Compound; Case; Method; Remark; Shortest bond from adsorbate Cl to surface Ir [angstrom]; Maximum adsorption-induced Si–Cl bond length change [angstrom]
SiMe3Cl adsorbed on Ir(111), with a quarter layer of O in fcc hollows (2×2); coverage 0.98 per nm², intact; r2SCAN+rVV10; at best metastable, as a reacted form is lower in r2SCAN+rVV10; 2.53; 0.073